First-principles data

DFT (r2SCAN) run on CoAl (Pm-3m), V_Co–S complex, 8 Al and 6 Co around S, counting Co vacancy formation relative to pure Co, S supplied by H2S with loss of H2 (remark: not checked against measurements; run without spin, though r2SCAN would give the crystal moments) finished: solution energy (without zero-point energy) = 3.61 eV, solution energy (with zero-point energy) = 3.51 eV
vdW-DF2 run on SiH3 adsorbate on the clean (110) surface of molybdenum, molecular adsorption, coverage 0.89 nm⁻² (remark: the same calculation in r2SCAN+rVV10 missed its lab check; at best metastable, as a reacted form is lower in r2SCAN+rVV10) finished: adsorption energy (negative if bound) = -2.82 eV
rev-vdW-DF2 run on (CH3)3CN on Si-terminated t-WSi2(112), surface cell area 1.24 nm² (remark: the surface itself rearranges; may be far too high, as forms that rebuild the surface were set aside) finished: work function (4.8 per nm²) = 3.60 eV, mean Bader charge per adsorbate (4.8 per nm²) = -1.39 e
one-shot HSE06 on r2SCAN+rVV10 orbitals and geometries run on a free-standing (001) film of 12 cation layers cut from polar orthorhombic (Pca21) HfO2, polar axis c, with 1 × (F⁻ added on the positive face and O replaced by F on the negative face) per 26 Å² cell (remark: not checked against measurements; rough, as the bare film leaves this phase) finished: energy change from the bare film (per pair of charges put on the faces, taking up HF and giving off H2O, negative if favorable) = -1.279 eV
r2SCAN-D4//ωB97X-D3(BJ) run on gaseous GeCl4(NMe3), name: tetrachloro(trimethylamine)germanium (remark: not checked against measurements) finished: vertical ionization energy = 9.67 eV, adiabatic ionization energy (the cation is in loosely held pieces) = 7.41 eV, vertical electron affinity = 0.84 eV, adiabatic electron affinity (the anion is in loosely held pieces) = 2.15 eV, anion vertical detachment energy (the anion is in loosely held pieces) = 3.12 eV
harmonic transition-state theory on RPBE//rev-vdW-DF2 run on hfac* + HCOOH* → Hhfac* + HCOO* on Rh(111), Hhfac: hexafluoroacetylacetone (enol), hfac: hexafluoroacetylacetonate (remark: a lower minimum lies just before the saddle) finished: log10 of the forward rate constant in s⁻¹ (200 °C, per site at unit coverages) = 11.2, log10 of the forward rate constant in s⁻¹ (300 °C, per site at unit coverages) = 11.3, log10 of the forward rate constant in s⁻¹ (400 °C, per site at unit coverages) = 11.4
r2SCAN-D4//ωB97X-D3(BJ) run on electron-induced dipolar dissociation of gaseous BBr2 into Br⁻ and BBr⁺ (remark: not checked against measurements) finished: thermochemical threshold energy at 0 K = 9.21 eV
PBE0-D3(BJ) run on gaseous ZrCl4(SMe2) finished: Zr-Cl distance (centre to ligand) = 2.341 Å, Zr-S distance (centre to ligand) = 2.805 Å, intrinsic atomic orbital charge on the central Zr = 1.22 e, Bader charge on the central Zr = 2.38 e
hybrid DFT (HSE06) run on N dangling bond (backed by two Si) near the interface of Si3N4 on Si(001), z = 0.1 Å into amorphous Si3N4, with z = 0 at interface 2 (remark: one site in one model) finished: net spin moment (charge state 0) = 1 μB, length of the N atom's shortest bond, to Si (charge state 0) = 1.652 Å, intrinsic atomic orbital (IAO) charge of the N atom (charge state 0) = -0.99 e, largest Hirshfeld spin of one atom, on N (charge state 0) = 0.29 μB
rev-vdW-DF2//r2SCAN+rVV10 run on methylated amorphous SiO2 (a model of SiOCH), with 2.8 Si-CH3 and 1.4 OH per nm², reaction Mo(C6H6)2 → Mo(C6H6)* + C6H6, 1.45 nm² cell (remark: r2SCAN+rVV10 missed its lab check on barriers; a lower path may exist; a structure isn't fully relaxed; from a constrained structure, not a true saddle; one patch of a glass that a learned potential made; the slab may have a lower form) finished: transition-state energy (relative to the separated reactants) = 0.79 eV
optB86b-vdW run on 4-layer stack of InSe in AbbA CaaC BccB CbbC stacking, bottom-up stacking notation, uppercase anions (remark: not checked against measurements) finished: computed band gap = 0.68 eV
DFT (PBEsol) run on otherwise H-covered Si(110), band of the scissor of SiH2 bonded to Cl and Si (one mode per cell) at the reacting site before the step SiH2Cl* → SiH* + HCl(g) (at two bonded surface atoms (Si-SiH2Cl and Si-H)), 1.3 nm² cell finished: harmonic wavenumber = 866 cm-1
DD-PBE0 run on Cl on O's site in amorphous InGaZnO4, at an O site originally bonded to Ga at 1.90 Å, Zn at 2.13 Å, In at 2.18 Å, In at 2.25 Å, Fermi level at the conduction band minimum, against ½Cl2 and ½O2 (remark: a learned potential made the glass; not checked against measurements; one site in one model; the ion has left its site, so it's more like an interstitial near a neutral vacancy; includes a lasting rearrangement of the glass) finished: formation energy (charge -1) = 2.46 eV
DFT (r2SCAN) run on interfacial Ru at coincident Cu(001)/TiN(001), 1 solute per 0.83 nm², 13:9 surface unit cell match, twist angle 33.7°, TiN strain 1.5% and 1.5% (remark: not checked against measurements; an idealized interface, with no sites tried inside the TiN) finished: free-surface segregation energy from a substitutional site in bulk Cu (negative if bound) (solute on the Cu fracture surface) = 0.38 eV
r2SCAN+rVV10 run on otherwise H-covered Si(001)-2×1, with its top layer of Ge, reaction AsHC(CH3)3* → AsH2* + CH2C(CH3)2(g) (β-hydride elimination; the group's β H atom goes to the As atom that bore the alkyl) at the two atoms of one dimer (Ge-AsHC(CH3)3 and Ge-H), 2.36 nm² cell finished: zero-point correction to the reaction energy (to the separated products) = -0.19 eV
HSE06 on r2SCAN geometries run on amorphous In-Zn oxide (In:Zn = 1:5), In atom (with a share of the trapped electrons; neighbours O at 2.13, 2.14, 2.14 and 2.21 Å; nearest metal Zn at 2.66 Å; 2.18 Å from the defect) at an O vacancy (charge 0; the missing O was bonded to 1 In and 3 Zn; nearest metals Zn at 1.6 Å, Zn at 1.7 Å, In at 2.2 Å, Zn at 2.6 Å and Zn at 3.1 Å) (remark: such values missed their lab check, which had only other elements; a learned potential made the glass; the sign means little, as η is near 1) finished: quadrupole coupling C_Q of ¹¹⁵In = 135 MHz, field-gradient asymmetry η = 0.98
RPBE//rev-vdW-DF2 run on Si2H6* + Cl* → SiH3SiH2* + HCl* on Si-terminated NiSi2(111) (remark: not checked against measurements) finished: reaction energy (each species adsorbed separately) = 0.56 eV
r2SCAN-D4/SMD//B3LYP-D4 with no outer waters run on the aqueous conversion of [Ni(C6H12NO4)(H2O)2]⁺ (octahedral, triplet, ligand bound by 2 alcohol OH, 1 amine N and 1 carboxyl O, protonated at coordinated alcohol O ×2) to [Ni(C6H12NO4)(H2O)3]⁺ (octahedral, triplet, ligand bound by 1 alcohol OH, 1 amine N and 1 carboxyl O, protonated at alcohol O and coordinated alcohol O), balanced by liquid water; ligand, in any protonation state: bicinate (remark: not checked against measurements) finished: standard Gibbs energy change at 25 °C = 5.5 kJ/mol
LC-ωPBE-D3(BJ)/SMD//B3LYP-D4 with no outer waters run on aqueous conversion of [CoCl3(H2O)3]⁻ (distorted octahedral, quartet) to [CoCl3(H2O)]⁻ (tetrahedral, quartet), equation balanced using liquid H2O (remark: not checked against measurements) finished: standard Gibbs energy change at 25 °C = -38.7 kJ/mol
PBEsol on r2SCAN geometries run on (0001) graphite surface, one impact of a neutral 5 eV Ar atom, θi = 45° from the normal, impact parameters b1 = 1.26 Å and b2 = 0.43 Å (both top-layer C), Ts = 0 K, at F_max on the projectile (remark: not checked against measurements; one trajectory, not a mean) finished: potential energy (relative to the slab at rest and the projectile far away) = 1.56 eV
PBEsol ΔSCF on r2SCAN+rVV10 geometries run on α-Al2O3 (0001) (hydroxylated, bridging OH: 15.3 nm⁻²), Al atom (in C3H8AlO2; bonded to 2 O, and to 3 O of the surface) of the adsorbed product of the step O-AlMe(OiPr)* + H2O → O-Al(OH)(OiPr)* + CH4 (earlier: AlMe2(OiPr) monomer binds at O-H and loses Me as CH4), at a coverage of 0.73/nm² (remark: not checked against measurements; the product may have lower forms) finished: core-level Al 2p3/2 binding-energy shift (relative to Al bonded to O and 2 C in gaseous AlMe2(OiPr)) = -1.83 eV
optB88-vdW//rev-vdW-DF2 run on decomposition of surface-bound Al(CH3)3F to surface-bound Al(CH3)2F and CH3 on aluminum-terminated Al3Ti(110) (remark: this method puts whole depositions too far uphill) finished: reaction energy (each species adsorbed separately) = -0.29 eV
ωB97X-D3(BJ) run on gaseous IrOF, name: fluorooxoiridium finished: zero-point energy = 0.130 eV
transition-state theory on r2SCAN+rVV10 run on Si3N4 with an amorphous structure, one Kr atom, at the migration bottleneck of one glass model, inside a ring with 7 Si and 7 N members, centred 1.59 Å from the nearest atom before gas insertion, tightest contact 2.48 Å from guest Kr to host N (remark: not checked against measurements; a learned potential made the glass; bonds of the glass change; uncertain by an order of magnitude or more; a real film may be far more permeable) finished: log10 of the permeability in mol/(m s Pa) (that cell's, dilute gas, 25 °C) = -177.5, log10 of the permeability in mol/(m s Pa) (that cell's, dilute gas, 200 °C) = -117.3, log10 of the permeability in mol/(m s Pa) (that cell's, dilute gas, 400 °C) = -86.7, log10 of the permeability in mol/(m s Pa) (that cell's, dilute gas, 900 °C) = -55.9
HSE06 on r2SCAN geometries run on F-43m SiGe host with carbon incorporated at 3.7% of the germanium lattice positions (8.7×10²⁰ cm⁻³), non-SOC calculation, ordered alloy host at its undoped r2SCAN lattice constants, periodic neutral impurity array (remark: this method missed its lab check; other states lie between the host-like edges) finished: computed change in the band gap on doping (between the host-like band edges) = -0.040 eV
r2SCAN+rVV10 with HSE06 band edges run on alpha-SnO, Ag at an interstitial site (Ag(i)), Δμi = 0 for all elements, relative to the elemental phases (remark: an unsure finite-size correction; a lower state may be missing; not checked against measurements) finished: formation energy with Fermi level in mid gap = 2.23 eV, most stable charge with Fermi level in mid gap = 1 e
r2SCAN + a Boltzmann size-effect model run on Ca2MgPd2 (Immm), monocrystalline with (100) top facet, current flow along [010], zero surface specularity (remark: not checked against measurements; its bulk resistivity comes from a calculation that missed its lab check) finished: square-wire resistivity at 295 K (5 nm wide) = 27.9 μΩ cm, square-wire resistivity at 295 K (10 nm wide) = 17.7 μΩ cm, square-wire resistivity at 295 K (20 nm wide) = 12.4 μΩ cm
transition-state theory on ωB97M-V//r2SCAN+rVV10 run on amorphous Si2N2O with 1.7 NH2, 3.4 OH and 3.4 NH per nm², reaction N-H* + Si2H6 → N-SiH2(SiH3)* + H2, 1.18 nm² cell, gas at 10 Pa (remark: r2SCAN+rVV10 missed its lab check on sticking probabilities; its edge-sharing tetrahedra may be unusually reactive; one patch of a glass that a learned potential made; the slab has a lower form; with estimated vibrations) finished: log10 of the rate constant of the reaction from the adsorbed state in s⁻¹ (250 °C) = -4.7
r2SCAN+rVV10 run on Ge-alloyed Cu(111), with a top-layer Ge fraction of 0.25 (remark: the added element's arrangement is assumed) finished: work function = 4.84 eV
RPBE//r2SCAN+rVV10 run on β-phase ZrF4(100), reaction Zr(OiPr)2* + F* + iPrOH(g) → Zr(OiPr)3* + HF(g) at a top Zr atom (originally bonded to 6 F), 1.54 nm² surface cell (remark: not checked against measurements; a state may be metastable) finished: reaction energy of the ligand's uptake = 1.54 eV
r2SCAN+rVV10 run on clean W(110), HfCl4 adsorbed on a full inhibitor layer of tris(dimethylamino)(methyl)silane (bound by SiMe(NMe2)3 → SiC5H15N2* + C2H6N*; 1.3 per nm²), 1.48 nm² supercell finished: shortest distance from the molecule's Hf to an inhibitor's H = 3.02 Å, height of the precursor's Hf above the undisturbed layer's top heavy atom = 2.6 Å, net Bader charge of the adsorbed molecule = -0.06 e
r2SCAN+rVV10 run on vacancy-compensated Al-doped HfO2 (monoclinic, P21/c) with 6.25% Al on cation sites and 1.56% vacancies on O sites, in-plane lattice fixed to the polar phase's (001) plane at +2% biaxial strain, most stable orientation of this phase, one Hf30Al2O63 special quasirandom structure finished: volume per cation site = 34.16 Å³, mean in-plane stress (positive if tensile) = 0.5 GPa